Computed values

optB86b-vdW predicts that Mg4RhNi (space group I422) (remark: doubtful) has a density of states within about 0.2 eV of the Fermi level of 0.462 states/eV per atom.
DFT (LDA) gives B2 CuPd (space group Pm-3m, #221) a density of states within about 0.2 eV of the Fermi level of 0.989 states/eV per atom and a mean Fermi velocity of 3.020 10⁵ m/s.
DFT-r2SCAN gives ordered W0.8Mo0.2 (space group Fmmm, #69) (uniaxially strained by +1.6% along [010]) a density of states within about 0.2 eV of the Fermi level of 0.441 states/eV per atom, an energy relative to the unstrained cell of 4.749 meV/atom and a uniaxial stress, positive in tension of 6.106 GPa.
DFT-r2SCAN predicts that AuZn5 (space group P-62m) has a density of states within about 0.2 eV of the Fermi level of 0.160 states/eV per atom.